## InGaZnO₄ with an amorphous structure, Ga atom (bonded to 4 O; 3.14 Å from the defect) at an O vacancy (charge +2; the missing O was bonded to 3 In and 1 Zn; nearest metals Zn at 1.7 Å, In at 2.2 Å, In at 2.3 Å, Ga at 3.1 Å and Ga at 3.3 Å)
r²SCAN results
remark: not checked against measurements; a learned potential made the glass; includes a lasting rearrangement of the glass; without the cell's charged background, about 0.2 eV higher per unit of positive charge; with the core hole its sign may differ
Ga 1s binding energy shift in the initial-state approximation, relative to the Ga mean in the pristine film: 0.09 eV
change in the atom's initial-state Ga 1s binding energy on introducing the defect: 0.15 eV